First-principles data

Compound & Method & Interband part of Im ε(ω) at a photon energy of 3 eV & Interband part of Im ε(ω) at a photon energy of 5 eV \\
\hline
antiperovskite La$_{3}$AlC & DFT (r2SCAN) & 9.5 & 7.5 \\